Calculations on an O atom (neighbours Ga at 2.02 Å (which has 4 O), In at 2.10 Å (5 O), Ga at 2.20 Å (5 O), In at 2.23 Å (5 O); 2.4 Å from the defect) at an O vacancy (charge 0; the missing O was bonded to 3 In and 1 Ga; nearest metals Ga at 1.8 Å, In at 2.0 Å, In at 2.0 Å, In at 2.8 Å and In at 3.6 Å) in a-InGaO (In:Ga = 1:2) with HSE06 ΔSCF on r2SCAN geometries (remark: not checked against measurements; a learned potential made the glass) yield an O 1s XPS binding energy shift vs. the mean over O atoms in the defect-free film of 0.23 eV. With r2SCAN, we obtain for an O atom (bonded to 1 In, 1 Ga and 2 Zn; 2.72 Å from the defect) at an O vacancy (charge 0; the missing O was bonded to 2 In, 1 Ga and 1 Zn; nearest metals In at 2.3 Å, In at 2.4 Å, Zn at 2.5 Å, Ga at 3.0 Å and Zn at 3.2 Å) in a-InGaZnO (In:Ga:Zn = 2:1:3) (remark: not checked against measurements; a learned potential made the glass; with the core hole its sign may differ) an O 1s BE shift (initial state only) vs. mean O BE of the defect-free film of 0.40 eV and an O 1s binding energy shift in the initial-state approximation, relative to the same atom without the defect of 0.28 eV. Calculations on the product complex of the gas-phase protolysis Ir(cod)Cp + N2H4 → Ir(NH2NH)(cod) + CpH (singlet; cod: 1,5-cyclooctadiene) with r2SCAN-D4//ωB97X-D3(BJ) (remark: not checked against measurements) yield a ΔH_298 with respect to the isolated reactants of 44.3 kJ mol⁻¹. Calculations on interstitial B in Ta2C (P-3m1) (most stable site, B next to 6 Ta and 2 C) with r2SCAN yield a nearest B–Ta separation of 2.21 Å, a nearest B–C separation of 2.59 Å and a shortest distance from B to any Ta site of the undistorted host lattice of 2.17 Å. Calculations on the vacancy-Si pair (Va(N)–Si(B)) in h-BN (P63/mmc) (at the measured lattice, charge +2, atom: Si with 3 N at 1.69 to 1.97 Å, part of the defect) with r2SCAN ΔSCF (remark: such values missed their lab check; the frozen core may make Si's shifts 10 to 20% too large) yield a Si 2p binding energy minus that of silicon substituting for boron in charge state +1 of 1.09 eV, an initial-state term of ΔEB(Si 2p) (reference: Si on the B site, defect charge +1) of 1.60 eV and a core-hole screening contribution to the Si 2p binding-energy shift with respect to substitutional Si_B with charge +1 of -0.51 eV. Calculations on an O atom (bonded to 1 In and 3 Zn; 3.70 Å from the defect) at interstitial H (charge -1; as H on metal; nearest metals Zn at 1.7 Å, Zn at 1.8 Å, Zn at 2.9 Å, Zn at 2.9 Å and In at 3.1 Å) in amorphous In-Ga-Zn oxide (In:Ga:Zn = 5:1:6) with HSE06 on r2SCAN geometries (remark: such values missed their lab check; a learned potential made the glass; usually not the lowest form at this charge) yield a NQCC C_Q for ¹⁷O of -5.04 MHz. Calculations on the reaction CoCp2* → Co(Cp)* + (Cp)* on Co/Si-terminated CoSi(100) precovered with 5.1 CH3 per nm² (A = 1.56 nm²) with RPBE//rev-vdW-DF2 (remark: a lower path may have been missed; DFT didn't follow the whole path) yield an energy of the activated complex relative to the reactant in the gas phase of 3.05 eV. With r2SCAN, we obtain for Co substituting for Y (Co(Y)) in cubic Y2O3 (Ia-3) (Y site with O coordination number 6 and average bond distance 2.28 Å, supercell moment 4 μB for charge 0, 3 μB for charge -1) (remark: the carrier changes its orbital on the way; a real capture probably passes through an excited state; the host also self-traps holes; such barriers missed their lab check, and real ones can be far lower) a Marcus barrier for hole capture in charge state -1 of 0.15 eV. Calculations on a single N atom on free-standing monolayer hexagonal BN with a one-ring nanopore of six missing atoms, rimmed by 6 atoms each with one H with rev-vdW-DF2 on r2SCAN+rVV10 geometries (remark: barely checked against measurements; a lower state that displaces an atom of the sheet isn't counted) yield an energy released on binding the free atom at its most stable site of 1.06 eV, a deepest-site energy referenced to half the gas-phase N2 energy, negative if favorable of 4.05 eV and an energy of the most stable site referenced to the pristine-sheet adatom of -0.55 eV. With TASK on r2SCAN geometries, we obtain for GaP (F-43m) with Sn on 3.12% of the Ga sites (7.7×10²⁰ cm⁻³) (periodic array of neutral dopants, at the undoped r2SCAN lattice, no spin-orbit coupling) (remark: not checked against measurements) a rigid-band Fermi level above the CBM of the pristine host at the same electron density of 0.220 eV and a rigid-band density of states at the Fermi level of the undoped host at the same electron concentration of 6.2e+21 per eV per cm³. Calculations on an O atom (bonded to 2 Ga and 1 Zn; 3.19 Å from the defect) at an O vacancy (charge 0; the missing O was bonded to 1 In and 2 Ga; nearest metals Ga at 1.8 Å, In at 1.8 Å, Ga at 2.8 Å, Ga at 3.3 Å and Zn at 3.3 Å) in a-InGaZnO (In:Ga:Zn = 1:3:2) with r2SCAN (remark: such values missed their lab check; a learned potential made the glass; the sign means little, as η is near 1) yield a NQCC C_Q for ¹⁷O of -3.72 MHz and an electric-field-gradient (EFG) asymmetry η of 0.99. Calculations on the reaction Si-O + H2 → Si-H + H-O of one molecule with one Si-O bond in amorphous SiO2 of ordinary density, built by bond switching (at one 1.64 Å bond picked for a low transition state, with the attacked Si bonded to 4 O, and the leaving O to 2 Si at an angle of 129° to the bond) with rev-vdW-DF2 on r2SCAN+rVV10 geometries (remark: the same calculation in r2SCAN+rVV10 missed its lab check on reaction energies; the glass is a bond-switching model) yield an overall reaction energy from the free gas molecule and guest-free glass to the product (negative if downhill) of 1.15 eV.